| Crystal | System | Theory | Nearest-neighbour O_ads–Rh_surf distance [angstrom] | Nearest-neighbour C_ads–Rh_surf distance [angstrom] | r_max(O–C), adsorbate-internal bonds [angstrom] | Intra-adsorbate O–H bond length [angstrom] |
|---|---|---|---|---|---|---|
| COOH adsorbed on Rh(111) precovered with 1.9 (Cp) per nm² | 1.57 nm² cell | rev-vdW-DF2 | 2.21 | 1.96 | 1.35 | 0.98 |